Relaxed structures from a DFT study of an O vacancy near the interface of amorphous Al2O3 on SnO(001)

They can include metastable forms and reference structures, such as a clean host or a free molecule. Learned potentials proposed many of the starting structures, and made any amorphous part.

A periodic cell (Al50O122Sn48, charge +2), relaxed in r2SCAN+rVV10:
220
Lattice="10.7281 0 0 0 10.7281 0 0 0 28.4067" pbc="T T T"
Sn 10.189 4.538 1.477
Sn 6.917 7.456 1.475
Sn 9.782 10.045 1.533
Sn 7.09 1.812 1.587
Sn 1.952 1.907 1.579
Sn 4.635 4.533 1.619
Sn 1.781 7.36 1.794
Sn 4.281 9.915 1.798
O 0.423 0.697 2.633
O 6.201 5.81 2.64
O 5.745 0.468 2.728
O 0.701 3.341 2.733
O 8.74 3.548 2.694
O 3.248 5.942 2.739
O 0.35 6.068 2.795
O 5.62 8.515 2.802
O 8.355 8.484 2.774
O 0.315 8.787 2.847
O 8.423 0.654 2.87
O 3.362 3.254 2.922
O 3.062 0.593 2.957
O 6.008 3.116 2.955
O 2.954 8.602 3.161
Sn 9.9 2.01 3.867
Sn 7.245 4.493 3.955
Sn 1.99 4.551 3.987
Sn 9.857 7.457 3.995
Sn 7.124 9.955 3.959
Sn 4.538 1.864 4.063
Sn 4.39 7.276 4.082
Sn 1.632 10.106 4.06
Sn 1.844 1.891 6.502
Sn 7.214 1.866 6.511
Sn 4.617 4.513 6.526
Sn 9.972 4.553 6.516
Sn 1.793 7.232 6.53
Sn 7.17 7.225 6.53
Sn 4.426 9.87 6.515
Sn 9.766 9.891 6.527
O 0.411 0.533 7.535
O 5.79 0.497 7.548
O 3.232 5.874 7.543
O 3.099 0.503 7.636
O 3.277 3.192 7.628
O 8.633 3.194 7.607
O 8.6 5.892 7.598
O 0.379 8.575 7.622
O 8.464 0.514 7.667
O 0.589 3.213 7.701
O 5.953 3.171 7.7
O 5.913 5.847 7.684
O 0.564 5.9 7.701
O 3.064 8.546 7.695
O 5.746 8.543 7.652
O 8.439 8.57 7.71
Sn 4.529 1.823 8.803
Sn 9.897 1.854 8.794
Sn 1.93 4.546 8.814
Sn 7.292 4.53 8.82
Sn 4.485 7.188 8.816
Sn 9.853 7.219 8.831
Sn 1.737 9.919 8.794
Sn 7.094 9.908 8.821
Sn 1.854 1.767 11.291
Sn 9.996 4.427 11.263
Sn 4.679 4.457 11.32
Sn 1.918 7.186 11.304
Sn 7.133 7.181 11.322
Sn 9.756 9.906 11.291
Sn 7.181 1.794 11.361
Sn 4.395 9.826 11.402
O 0.372 0.49 12.339
O 8.659 5.825 12.319
O 0.378 8.512 12.345
O 3.318 3.094 12.358
O 8.655 3.137 12.399
O 0.618 5.833 12.421
O 3.307 5.808 12.359
O 3.053 0.44 12.547
O 8.416 0.434 12.523
O 5.744 0.451 12.458
O 0.614 3.141 12.458
O 5.991 5.8 12.51
O 5.763 8.498 12.487
O 8.446 8.476 12.538
O 5.972 3.128 12.588
O 3.068 8.479 12.63
Sn 9.895 7.146 13.355
Sn 1.998 4.437 13.542
Sn 9.913 1.824 13.641
Sn 4.501 1.802 13.687
Sn 7.335 4.477 13.654
Sn 4.509 7.117 13.72
Sn 1.69 9.87 13.682
Sn 7.087 9.852 13.671
O 10.473 4.585 15.6
Al 10.391 6.546 15.886
O 1.499 6.28 16.04
O 3.064 8.832 16.375
Al 1.347 4.56 16.545
O 0.084 8.223 16.634
O 8.916 6.084 16.89
Al 1.869 7.744 16.935
O 2.58 3.516 17.018
Al 9.5 4.406 17.074
O 8.853 0.073 17.27
O 0.528 1.668 17.267
O 8.593 2.995 17.531
O 5.777 4.073 17.63
Al 9.836 9.318 17.606
Al 3.836 9.819 17.556
Al 9.661 1.552 17.839
Al 2.154 2.037 17.791
O 3.354 0.735 17.867
O 8.277 8.566 17.939
O 0.248 4.735 18.04
O 5.616 9.435 17.95
Al 7.296 10.245 18.153
Al 6.924 3.005 18.337
Al 8.32 6.873 18.357
O 4.322 6.722 18.46
O 1.686 7.131 18.63
O 6.665 1.263 18.668
O 6.718 6.664 18.891
Al 5.699 5.17 18.986
Al 5.496 7.933 18.95
O 3.007 9.346 19.071
O 10.668 9.466 19.18
Al 0.452 5.947 19.352
O 9.542 1.282 19.562
O 9.413 6.216 19.571
O 2.156 1.976 19.656
Al 3.192 6.191 19.668
Al 2.973 0.31 19.79
O 7.047 4.105 19.772
Al 1.53 8.613 19.902
O 7.635 10.151 19.944
O 1.845 5.049 20.185
Al 6.384 0.815 20.438
O 4.531 5.181 20.411
Al 9.489 10.116 20.415
O 4.519 0.616 20.631
O 5.638 8.425 20.685
Al 2.05 3.337 20.789
O 0.495 7.315 20.759
Al 9.93 2.078 21.03
O 2.945 7.385 21.015
O 1.841 10.035 21.063
Al 9.37 6.725 21.343
O 8.895 8.51 21.291
O 6.205 2.33 21.409
Al 7.201 3.926 21.541
Al 7.181 9.037 21.511
O 0.526 3.088 21.589
O 9.999 0.452 21.794
O 3.514 3.203 21.793
O 8.799 3.187 21.818
Al 4.579 1.829 21.94
O 7.818 5.84 21.882
Al 4.408 7.951 21.884
Al 1.44 6.461 22.05
O 6.807 10.712 22.09
Al 4.296 4.879 22.201
O 10.533 5.627 22.343
O 4.938 6.529 22.725
Al 2.045 9.52 22.717
Al 10.059 3.946 22.905
O 2.581 5.324 22.89
O 3.807 9.245 22.945
O 5.972 4.356 23.001
Al 6.682 6.376 23.128
O 6.866 8.273 23.088
O 1.442 7.886 23.209
Al 10.452 0.626 23.487
O 4.352 1.112 23.54
Al 7.352 0.649 23.588
O 1.304 10.655 23.826
O 10.44 2.332 23.936
O 7.256 2.298 24.134
O 8.917 10.725 24.117
O 9.081 4.442 24.346
Al 4.633 10.022 24.31
O 3.958 3.71 24.646
Al 2.614 4.856 24.612
Al 5.828 3.39 24.658
O 7.09 6.659 24.848
O 6.38 10.433 24.813
Al 1.415 7.476 24.907
Al 6.897 8.474 24.884
Al 3.694 1.879 25.068
O 1.039 4.331 25.214
O 5.099 8.453 25.269
Al 8.353 3.031 25.414
O 2.858 6.469 25.402
O 10.649 6.756 25.481
Al 0.445 2.573 25.571
O 3.553 10.631 25.597
O 2.057 1.864 25.684
Al 10.066 5.059 25.691
Al 1.631 0.042 25.756
O 1.379 8.948 25.79
O 5.247 2.065 25.881
O 6.937 4.059 25.905
Al 9.059 10.641 25.898
O 10.656 0.623 26.021
O 8.446 8.896 26.036
Al 7.032 5.743 26.346
Al 4.292 7.225 26.279
Al 6.276 0.768 26.398
O 7.979 1.204 26.448
O 9.814 3.36 26.465
Al 9.567 7.589 26.67
O 8.733 6.02 26.885
O 5.528 6.281 27.045
Al 3.849 10.009 27.304
O 3.38 8.255 27.423
Al 1.573 8.722 27.548
O 5.468 10.563 27.607
O 2.112 10.428 27.697
O 10.665 8.174 27.918

A periodic cell (Al50O122Sn48, charge +2), relaxed in r2SCAN+rVV10:
220
Lattice="10.7281 0 0 0 10.7281 0 0 0 28.4067" pbc="T T T"
Sn 6.935 0.575 1.044
Sn 7.265 3.762 1.079
Sn 10.499 4.488 1.405
Sn 4.128 4.894 1.453
Sn 6.885 7.19 1.476
Sn 2.078 1.901 1.592
Sn 9.934 10.077 1.646
Sn 4.123 9.609 1.83
O 5.994 2.276 1.864
Sn 1.512 7.421 1.93
O 6.149 5.245 2.124
O 8.944 3.402 2.366
O 5.123 7.779 2.373
O 0.553 0.731 2.613
O 5.896 10.403 2.645
O 10.724 6.152 2.712
O 0.944 3.382 2.796
O 3.222 0.696 2.987
O 3.656 3.445 2.974
O 2.921 6.007 2.972
O 8.606 0.322 3.057
O 8.091 8.121 3.063
O 0.224 8.798 3.081
O 2.888 8.726 3.323
Sn 4.907 1.899 3.695
Sn 9.78 2.039 3.801
Sn 2.157 4.351 4.211
Sn 4.212 7.257 4.183
Sn 9.746 7.352 4.159
Sn 7.301 9.797 4.154
Sn 1.668 10.271 4.181
Sn 7.317 1.772 6.609
Sn 1.936 1.882 6.624
Sn 4.659 4.469 6.639
Sn 9.982 4.519 6.61
Sn 7.171 7.093 6.633
Sn 1.813 7.224 6.635
Sn 4.454 9.831 6.611
Sn 9.8 9.872 6.632
O 5.86 0.409 7.633
O 0.49 0.539 7.613
O 3.24 5.861 7.648
O 8.708 3.12 7.729
O 5.75 8.447 7.699
O 0.397 8.571 7.723
O 3.171 0.493 7.771
O 6.029 3.083 7.759
O 0.657 3.217 7.757
O 3.349 3.175 7.786
O 8.603 5.802 7.756
O 0.559 5.896 7.775
O 3.08 8.542 7.808
O 8.443 8.482 7.754
O 8.54 0.439 7.857
O 5.918 5.758 7.857
Sn 4.616 1.773 8.91
Sn 9.98 1.819 8.904
Sn 7.326 4.429 8.945
Sn 1.956 4.542 8.908
Sn 4.499 7.149 8.922
Sn 9.862 7.187 8.918
Sn 7.126 9.811 8.905
Sn 1.774 9.907 8.9
Sn 10.021 4.394 11.324
Sn 9.789 9.895 11.343
Sn 7.245 1.722 11.437
Sn 1.922 1.751 11.364
Sn 4.703 4.413 11.4
Sn 7.122 7.109 11.384
Sn 1.931 7.169 11.366
Sn 4.42 9.783 11.48
O 0.429 0.484 12.376
O 3.309 5.784 12.42
O 8.658 5.769 12.392
O 0.376 8.508 12.402
O 5.803 0.378 12.535
O 0.67 3.132 12.504
O 3.371 3.074 12.481
O 8.709 3.083 12.468
O 0.621 5.826 12.477
O 3.109 0.42 12.641
O 8.479 0.382 12.639
O 6.028 3.055 12.633
O 5.991 5.731 12.608
O 5.761 8.426 12.556
O 8.437 8.426 12.553
O 3.067 8.455 12.709
Sn 9.89 7.127 13.386
Sn 2.019 4.425 13.605
Sn 9.974 1.792 13.706
Sn 7.368 4.414 13.721
Sn 7.122 9.778 13.737
Sn 1.708 9.856 13.746
Sn 4.566 1.753 13.767
Sn 4.51 7.073 13.795
O 10.45 4.599 15.614
Al 10.368 6.563 15.902
O 1.475 6.298 16.059
O 3.042 8.85 16.385
Al 1.325 4.576 16.554
O 0.06 8.241 16.651
O 8.887 6.101 16.897
Al 1.845 7.764 16.946
O 2.56 3.55 17.066
Al 9.472 4.423 17.08
O 8.825 0.095 17.274
O 0.501 1.695 17.281
O 8.563 3.013 17.538
O 5.747 4.099 17.623
Al 9.807 9.338 17.61
Al 3.807 9.844 17.563
Al 9.632 1.572 17.843
Al 2.125 2.062 17.809
O 3.322 0.758 17.881
O 8.246 8.588 17.942
O 5.584 9.457 17.956
O 0.216 4.754 18.051
Al 7.266 10.264 18.15
Al 6.89 3.027 18.331
Al 8.286 6.893 18.357
O 4.291 6.74 18.462
O 1.659 7.15 18.641
O 6.631 1.286 18.666
O 6.685 6.686 18.895
Al 5.66 5.194 18.98
Al 5.463 7.954 18.951
O 2.976 9.365 19.076
O 10.637 9.49 19.185
Al 0.418 5.968 19.356
O 9.51 1.298 19.567
O 9.379 6.24 19.574
O 2.121 1.994 19.672
Al 3.155 6.215 19.668
Al 2.938 0.329 19.796
O 7.007 4.125 19.768
Al 1.496 8.636 19.905
O 7.6 10.172 19.943
O 1.809 5.075 20.198
Al 6.347 0.837 20.432
O 4.494 5.203 20.411
Al 9.455 10.14 20.415
O 4.485 0.635 20.634
O 5.602 8.446 20.688
Al 2.015 3.361 20.795
O 0.459 7.343 20.761
Al 9.899 2.097 21.032
O 2.912 7.408 21.018
O 1.81 10.059 21.067
Al 9.337 6.751 21.341
O 8.861 8.535 21.293
O 6.168 2.349 21.413
Al 7.166 3.948 21.532
Al 7.146 9.057 21.506
O 0.491 3.109 21.596
O 9.966 0.472 21.801
O 3.479 3.227 21.799
O 8.763 3.208 21.813
Al 4.541 1.848 21.941
O 7.784 5.864 21.878
Al 4.372 7.973 21.887
Al 1.406 6.487 22.046
O 6.768 0.002 22.083
Al 4.257 4.905 22.199
O 10.5 5.651 22.335
O 4.903 6.553 22.729
Al 2.01 9.544 22.719
Al 10.028 3.973 22.892
O 2.545 5.355 22.893
O 5.939 4.381 22.991
O 3.771 9.261 22.961
Al 6.649 6.399 23.123
O 6.833 8.297 23.088
O 1.408 7.912 23.207
Al 10.421 0.646 23.492
O 4.299 1.131 23.544
Al 7.326 0.67 23.568
O 1.279 10.683 23.832
O 10.393 2.354 23.937
O 8.881 0.014 24.116
O 7.214 2.314 24.126
O 9.049 4.475 24.326
Al 4.586 10.041 24.325
Al 5.788 3.429 24.634
O 3.918 3.746 24.631
Al 2.577 4.892 24.613
O 7.051 6.679 24.845
O 6.339 10.464 24.8
Al 1.385 7.505 24.904
Al 6.871 8.488 24.881
Al 3.649 1.921 25.058
O 1.004 4.356 25.211
O 5.081 8.486 25.294
Al 8.325 3.075 25.374
O 2.83 6.501 25.411
O 10.609 6.785 25.443
Al 0.406 2.599 25.568
O 3.552 10.67 25.646
O 2.018 1.888 25.681
Al 10.034 5.088 25.68
Al 1.601 0.068 25.768
O 1.374 8.976 25.786
O 5.203 2.12 25.866
O 6.902 4.091 25.871
Al 9.023 10.661 25.896
O 10.619 0.641 26.017
O 8.413 8.916 26.039
Al 6.233 0.817 26.315
Al 7.007 5.765 26.344
Al 4.263 7.258 26.296
O 7.933 1.222 26.437
O 9.767 3.382 26.444
Al 9.544 7.599 26.661
O 8.714 6.03 26.859
O 5.506 6.308 27.058
O 3.36 8.298 27.44
Al 3.799 10.072 27.379
Al 1.55 8.743 27.549
O 2.054 10.464 27.699
O 5.441 10.708 27.651
O 10.677 8.127 27.89

A periodic cell (Al50O122Sn48, charge +2), relaxed in HSE06+D3(BJ):
220
Lattice="10.7281 0 0 0 10.7281 0 0 0 28.4067" pbc="T T T"
Sn 10.225 4.542 1.541
Sn 6.919 7.401 1.548
Sn 7.106 1.712 1.628
Sn 1.994 1.924 1.628
Sn 9.808 10.083 1.594
Sn 4.657 4.513 1.678
Sn 1.745 7.368 1.837
Sn 4.282 9.872 1.823
O 0.443 0.755 2.634
O 5.776 0.379 2.748
O 6.245 5.714 2.671
O 0.787 3.393 2.786
O 8.81 3.547 2.776
O 3.215 5.939 2.777
O 0.247 6.149 2.794
O 5.57 8.431 2.826
O 8.321 8.425 2.86
O 0.295 8.848 2.914
O 3.093 0.589 2.99
O 8.455 0.612 2.954
O 6.068 3.017 2.984
O 3.445 3.256 3.032
O 2.92 8.604 3.214
Sn 9.934 2.018 3.919
Sn 7.258 4.414 4.001
Sn 7.142 9.907 4.018
Sn 4.59 1.809 4.11
Sn 2.077 4.516 4.07
Sn 4.328 7.283 4.136
Sn 9.866 7.488 4.058
Sn 1.65 10.129 4.103
Sn 7.245 1.837 6.559
Sn 1.872 1.903 6.554
Sn 4.633 4.5 6.573
Sn 9.989 4.56 6.551
Sn 1.803 7.248 6.575
Sn 7.174 7.199 6.562
Sn 4.431 9.858 6.565
Sn 9.774 9.91 6.571
O 5.808 0.465 7.581
O 0.432 0.561 7.56
O 8.665 3.183 7.632
O 3.244 5.878 7.568
O 8.609 5.879 7.633
O 3.118 0.507 7.675
O 8.483 0.504 7.736
O 5.984 3.142 7.72
O 0.621 3.236 7.728
O 3.307 3.195 7.688
O 5.925 5.816 7.72
O 0.573 5.923 7.726
O 5.745 8.511 7.674
O 0.38 8.6 7.656
O 3.065 8.551 7.75
O 8.437 8.558 7.721
Sn 4.558 1.812 8.834
Sn 9.925 1.864 8.824
Sn 7.311 4.509 8.842
Sn 1.945 4.563 8.841
Sn 4.494 7.176 8.844
Sn 9.856 7.226 8.849
Sn 1.745 9.93 8.826
Sn 7.104 9.88 8.848
Sn 1.874 1.791 11.297
Sn 10.009 4.433 11.273
Sn 4.686 4.468 11.324
Sn 1.919 7.205 11.314
Sn 7.147 7.17 11.334
Sn 9.773 9.905 11.308
Sn 7.209 1.78 11.356
Sn 4.407 9.834 11.391
O 0.392 0.507 12.326
O 8.676 5.811 12.34
O 5.761 0.443 12.441
O 3.335 3.124 12.378
O 8.678 3.123 12.392
O 3.312 5.83 12.352
O 0.624 5.856 12.422
O 0.372 8.525 12.379
O 8.433 0.418 12.531
O 3.074 0.463 12.534
O 0.637 3.161 12.461
O 6 5.792 12.517
O 5.766 8.493 12.465
O 5.997 3.119 12.557
O 3.071 8.504 12.62
O 8.447 8.451 12.552
Sn 9.902 7.141 13.366
Sn 2.008 4.464 13.544
Sn 9.937 1.829 13.632
Sn 7.346 4.46 13.644
Sn 4.528 1.807 13.669
Sn 4.513 7.132 13.704
Sn 7.091 9.843 13.66
Sn 1.713 9.894 13.675
O 10.46 4.595 15.649
Al 10.375 6.554 15.913
O 1.479 6.295 16.076
O 3.039 8.845 16.415
Al 1.326 4.58 16.583
O 0.06 8.238 16.661
O 8.906 6.096 16.924
O 2.543 3.508 17.017
Al 1.84 7.762 16.965
Al 9.497 4.424 17.126
O 8.833 0.084 17.307
O 0.501 1.67 17.313
O 8.587 3.017 17.587
Al 9.817 9.329 17.641
Al 3.815 9.826 17.594
O 5.767 4.083 17.672
Al 2.126 2.043 17.817
O 3.323 0.74 17.897
Al 9.639 1.56 17.884
O 8.26 8.581 17.97
O 5.601 9.45 17.98
O 0.242 4.76 18.082
Al 7.282 10.259 18.191
Al 6.912 3.022 18.384
Al 8.308 6.89 18.385
O 4.316 6.738 18.494
O 6.657 1.279 18.706
O 1.676 7.154 18.659
O 6.707 6.677 18.91
Al 5.683 5.189 19.016
Al 5.489 7.947 18.977
O 2.998 9.363 19.107
O 10.651 9.479 19.208
Al 0.444 5.977 19.386
O 9.527 1.282 19.601
O 9.405 6.243 19.596
O 2.151 2 19.678
Al 3.182 6.219 19.698
Al 2.96 0.33 19.813
O 7.022 4.125 19.81
Al 1.519 8.635 19.927
O 7.619 10.164 19.976
O 1.835 5.079 20.216
O 4.51 5.197 20.43
Al 9.476 10.132 20.442
Al 6.367 0.827 20.469
O 4.505 0.643 20.651
O 5.631 8.438 20.706
Al 2.038 3.361 20.807
O 0.487 7.339 20.78
O 2.937 7.406 21.041
Al 9.92 2.082 21.063
O 1.83 10.054 21.081
O 8.88 8.526 21.315
O 6.196 2.339 21.437
Al 9.358 6.744 21.364
Al 7.169 9.056 21.529
O 0.509 3.11 21.59
Al 7.187 3.937 21.57
O 9.992 0.46 21.821
O 3.501 3.223 21.808
O 8.787 3.201 21.827
O 7.814 5.856 21.909
Al 4.402 7.966 21.903
Al 4.567 1.853 21.955
Al 1.436 6.476 22.058
O 6.786 10.724 22.109
Al 4.284 4.896 22.214
O 10.526 5.645 22.346
O 4.931 6.542 22.733
Al 2.037 9.527 22.727
Al 10.05 3.966 22.898
O 2.574 5.343 22.905
O 5.955 4.369 23.011
O 3.797 9.259 22.959
Al 6.67 6.401 23.134
O 6.845 8.291 23.099
O 1.439 7.896 23.219
Al 10.436 0.636 23.514
O 4.342 1.131 23.549
Al 7.327 0.668 23.602
O 1.291 10.663 23.826
O 10.431 2.35 23.924
O 8.889 0.017 24.118
O 7.243 2.316 24.146
O 9.079 4.461 24.339
Al 4.621 10.042 24.315
Al 2.607 4.872 24.621
Al 5.811 3.402 24.666
O 3.945 3.722 24.655
O 7.073 6.683 24.849
O 6.361 10.449 24.824
Al 1.415 7.486 24.911
Al 6.88 8.492 24.89
Al 3.68 1.894 25.071
O 1.032 4.346 25.215
O 5.087 8.478 25.285
Al 8.344 3.067 25.396
O 2.853 6.481 25.412
O 10.648 6.768 25.478
Al 0.433 2.593 25.551
O 3.538 10.653 25.594
Al 1.616 0.057 25.742
O 2.039 1.876 25.675
Al 10.061 5.075 25.684
O 1.38 8.963 25.781
O 5.233 2.083 25.884
O 6.927 4.083 25.897
Al 9.031 10.654 25.891
O 10.635 0.63 25.985
O 8.438 8.907 26.029
Al 7.022 5.766 26.341
Al 4.283 7.245 26.288
Al 6.253 0.783 26.407
O 9.802 3.372 26.446
O 7.955 1.197 26.468
Al 9.565 7.604 26.658
O 8.727 6.038 26.869
O 5.519 6.297 27.042
Al 3.825 10.026 27.294
O 3.362 8.272 27.429
Al 1.56 8.747 27.536
O 5.426 10.6 27.619
O 2.096 10.447 27.689
O 10.666 8.186 27.902

A periodic cell (Al50O122Sn48, charge +1, net moment 1 μB), relaxed in HSE06+D3(BJ):
220
Lattice="10.7281 0 0 0 10.7281 0 0 0 28.4067" pbc="T T T"
Sn 7.037 7.433 1.61
Sn 1.689 1.944 1.714
Sn 7.013 1.94 1.743
Sn 4.579 4.58 1.711
Sn 9.686 10.018 1.678
Sn 9.925 4.679 1.782
Sn 1.864 7.375 1.86
Sn 4.217 9.999 1.868
O 0.245 0.637 2.849
O 3.144 3.278 2.846
O 8.488 3.388 2.838
O 6.154 5.925 2.831
O 3.379 5.989 2.843
O 5.649 8.603 2.767
O 5.581 0.573 2.885
O 0.695 5.995 2.927
O 8.335 8.637 2.904
O 0.302 8.683 2.855
O 2.888 0.617 3.01
O 8.268 0.66 2.95
O 0.44 3.329 2.956
O 5.803 3.251 3.069
O 2.996 8.644 3.19
Sn 9.742 1.971 4.034
Sn 9.775 7.305 3.954
Sn 7.012 10.005 4.037
Sn 4.338 1.933 4.096
Sn 7.15 4.545 4.099
Sn 1.897 4.596 4.052
Sn 4.511 7.297 4.084
Sn 1.553 10.033 4.12
Sn 1.736 1.876 6.53
Sn 7.099 1.89 6.541
Sn 9.933 4.546 6.542
Sn 4.567 4.563 6.546
Sn 1.784 7.233 6.537
Sn 7.174 7.261 6.548
Sn 4.347 9.928 6.536
Sn 9.7 9.877 6.536
O 0.296 0.503 7.601
O 5.672 0.554 7.618
O 3.188 3.219 7.599
O 8.547 3.204 7.614
O 3.237 5.901 7.622
O 8.606 5.897 7.626
O 0.354 8.553 7.619
O 5.726 8.598 7.621
O 2.985 0.533 7.699
O 8.345 0.524 7.672
O 0.498 3.193 7.749
O 5.866 3.229 7.747
O 0.566 5.878 7.708
O 5.923 5.911 7.702
O 3.039 8.572 7.722
O 8.415 8.577 7.781
Sn 9.788 1.844 8.798
Sn 4.423 1.875 8.815
Sn 1.887 4.543 8.815
Sn 7.248 4.561 8.82
Sn 4.482 7.241 8.811
Sn 9.85 7.216 8.835
Sn 1.665 9.909 8.807
Sn 7.028 9.931 8.824
Sn 1.769 1.781 11.272
Sn 7.106 1.819 11.334
Sn 9.95 4.426 11.258
Sn 4.632 4.505 11.295
Sn 1.898 7.191 11.292
Sn 7.14 7.216 11.316
Sn 9.704 9.889 11.296
Sn 4.353 9.874 11.362
O 3.242 3.133 12.301
O 8.66 5.825 12.339
O 0.361 8.495 12.349
O 0.293 0.475 12.352
O 8.584 3.137 12.38
O 0.61 5.827 12.414
O 3.294 5.839 12.379
O 5.754 8.555 12.431
O 8.331 0.436 12.481
O 2.975 0.476 12.515
O 5.664 0.501 12.452
O 0.543 3.132 12.476
O 5.983 5.854 12.488
O 5.9 3.181 12.56
O 3.057 8.516 12.586
O 8.44 8.47 12.595
Sn 9.895 7.134 13.362
Sn 1.957 4.445 13.52
Sn 4.422 1.849 13.642
Sn 9.835 1.823 13.616
Sn 7.285 4.497 13.626
Sn 1.66 9.881 13.645
Sn 7.028 9.884 13.646
Sn 4.503 7.169 13.676
O 10.493 4.576 15.65
Al 10.41 6.535 15.903
O 1.517 6.277 16.069
O 3.081 8.826 16.423
Al 1.37 4.559 16.567
O 0.101 8.216 16.665
O 8.948 6.076 16.93
O 2.586 3.492 17.019
Al 1.881 7.742 16.959
Al 9.543 4.407 17.132
O 8.886 0.066 17.316
O 0.553 1.646 17.32
O 8.64 2.997 17.601
Al 9.868 9.311 17.647
Al 3.864 9.805 17.594
O 5.819 4.062 17.682
Al 2.179 2.024 17.817
O 3.377 0.72 17.897
Al 9.692 1.541 17.895
O 8.31 8.562 17.974
O 5.653 9.43 17.982
O 0.293 4.742 18.079
Al 7.335 10.239 18.195
Al 6.965 3.002 18.394
Al 8.361 6.872 18.391
O 4.371 6.717 18.497
O 6.711 1.259 18.712
O 1.729 7.135 18.657
O 6.76 6.659 18.918
Al 5.739 5.17 19.024
Al 5.541 7.929 18.98
O 3.057 9.343 19.112
O 10.706 9.457 19.212
Al 0.5 5.956 19.385
O 9.585 1.258 19.612
O 9.46 6.224 19.598
O 2.207 1.978 19.679
Al 3.237 6.197 19.7
Al 3.015 0.308 19.818
O 7.077 4.107 19.817
Al 1.579 8.611 19.931
O 7.676 10.143 19.978
O 1.892 5.055 20.208
O 4.564 5.176 20.432
Al 6.422 0.805 20.475
Al 9.536 10.111 20.452
O 4.56 0.622 20.653
O 5.684 8.422 20.707
Al 2.095 3.34 20.807
O 0.545 7.315 20.782
O 2.993 7.387 21.039
Al 9.98 2.055 21.077
O 1.887 10.031 21.083
O 8.937 8.503 21.315
O 6.249 2.319 21.435
Al 9.413 6.72 21.368
Al 7.225 9.036 21.532
O 0.566 3.092 21.586
Al 7.243 3.914 21.578
O 10.056 0.434 21.833
O 3.557 3.201 21.805
O 8.845 3.179 21.827
O 7.869 5.835 21.908
Al 4.458 7.948 21.908
Al 4.622 1.831 21.961
Al 1.489 6.456 22.067
O 6.844 10.705 22.109
Al 4.339 4.874 22.218
O 10.581 5.622 22.345
O 4.987 6.52 22.729
Al 2.094 9.507 22.733
Al 10.106 3.941 22.906
O 2.63 5.321 22.904
O 6.009 4.348 23.009
O 3.854 9.241 22.959
Al 6.726 6.379 23.136
O 6.901 8.268 23.096
O 1.496 7.874 23.222
Al 10.495 0.609 23.538
O 4.396 1.109 23.55
Al 7.377 0.644 23.609
O 1.355 10.641 23.83
O 10.493 2.33 23.916
O 7.293 2.296 24.137
O 8.938 10.718 24.116
O 9.126 4.432 24.336
Al 4.672 10.013 24.331
O 3.998 3.698 24.65
Al 2.662 4.851 24.625
Al 5.862 3.378 24.669
O 7.135 6.659 24.844
O 6.414 10.425 24.823
Al 1.466 7.465 24.919
Al 6.933 8.468 24.892
Al 3.734 1.862 25.078
O 1.082 4.326 25.204
O 5.138 8.445 25.264
Al 8.392 3.034 25.407
O 2.905 6.46 25.413
O 10.693 6.745 25.46
Al 0.488 2.573 25.551
O 3.598 10.638 25.606
O 2.092 1.857 25.677
Al 10.103 5.053 25.683
Al 1.675 0.03 25.767
O 1.436 8.936 25.787
O 5.289 2.062 25.884
O 6.979 4.06 25.894
Al 9.082 10.628 25.893
O 10.684 0.608 25.954
O 8.485 8.883 26.022
Al 7.075 5.743 26.34
Al 4.334 7.234 26.294
Al 6.308 0.761 26.417
O 8.011 1.188 26.449
O 9.856 3.349 26.441
Al 9.617 7.577 26.655
O 8.784 6.007 26.853
O 5.575 6.282 27.023
Al 3.876 10.019 27.335
O 3.421 8.263 27.432
Al 1.608 8.721 27.557
O 5.498 10.551 27.602
O 2.133 10.432 27.667
O 10.71 8.159 27.887
